Simulation summary

## SnSi7 [P-43m]
DFT (PBE) results
calculated max. energy gap near E_F: 0.207 eV
calculated occupied-unoccupied gap: 0.207 eV

## molybdenite (MoS2) [P63/mmc], at a (0001) biaxial strain of +1%
r2SCAN meta-GGA results
calculated max. energy gap near E_F: 0.859 eV
calculated occupied-unoccupied gap: 0.859 eV

## wurtzite CdS, Au_Cd defect, 1 of 18 replaced
HSE06 hybrid DFT results
calculated max. energy gap near E_F: 1.153 eV
calculated occupied-unoccupied gap: 0.671 eV
net spin magnetic moment per cell: 1 μ_B
maximum spin magnetic moment on a single atom: 0.274 μ_B
lab value: undoped CdS (P63mc): band gap 2.4 eV (bulk)

## CdZn2Se3 [P3m1], In_Cd defect (site 2 of 2), 1 of 6 replaced
HSE06 hybrid DFT results
calculated max. energy gap near E_F: 1.231 eV
calculated occupied-unoccupied gap: 0.000 eV